Formula & Space group & Case & Theory & Remark & Electron band mass [mₑ] \\
\hline
Mg3GeZn3O7 & #160 & in the unit cell of Mg3CdZn3O7 & DFT-r2SCAN & - & 0.38 \\
FeLa2LiO6 & #148 & - & r²SCAN+rVV10 & not the ground state & 1.44 \\
Li2BaGeS4 & #112 & - & DFT (LDA) & - & 0.34 \\
BiSe2 & #12 & - & r²SCAN+D3(BJ) & doubtful & 0.23 \\
YSc4GaN6 & P3m1 & - & optB88-vdW & - & 0.29 \\
SnPd2Lu2Li2Si & #160 & in the unit cell of Li2Lu2Pd2SiGe & DFT-HSE06 & - & 0.38 \\
GeH3Cl & #36 & in the unit cell of SiH3Cl & rVV10 & - & 0.49 \\
InGeS3 & #12 & under 1.5 GPa & r²SCAN+D3(BJ) & - & 0.31 \\
Zn2PAs3 & Cmc21 & - & DFT (LDA) & doubtful: the gap is so narrow that the bands may be inverted & 0.33 \\
NbSCl2 & #5 & - & r²SCAN+D3(BJ) & doubtful & 1.76 \\
RhSrO6Br & #149 & - & DFT-HSE06 & - & 1.32 \\
RaAs2O6 & P-31m & - & LAK & - & 0.38 \\
C2H8ClN5O & #2 & -3% [001] uniaxial strain & r²SCAN+D3(BJ) & doubtful & 4.46 \\
XeF2 & I4/mmm & +0.75% uniaxial strain along [001] & HSE06+D3 & - & 1.45 \\
C3H3IO2 & #64 & under 1.5 GPa & rVV10 & - & 1.88 \\
Mg6MnO8 & Fm-3m & - & BEEF-vdW & - & 1.64 \\
KLi3S2 & R-3m & - & DFT-r2SCAN & - & 0.45 \\
C10H6Tl2F4N4 & #12 & under 4 GPa & HSE06+D3(BJ) & - & 1.38 \\
chalcopyrite AgGaS2 & I-42d & +3.6% biaxial strain in the (100) plane & vdW-DF-C09 & - & 0.13 \\
MnCuO2 & #2 & biaxially strained by -1% in the (001) plane & DFT-r2SCAN & - & 0.99 \\
Li2O & Pnma & +1.5% biaxial strain in the (100) plane & DFT-PBEsol & - & 0.78 \\
Zn3Be2SSe4 & #160 & - & DFT-r2SCAN & - & 0.18 \\
MgCd4Se5 & #82 & - & DFT-HSE06 & - & 0.14 \\
C2Br3N & #14 & under 1.5 GPa & r²SCAN+D3(BJ)-ATM & - & 2.09 \\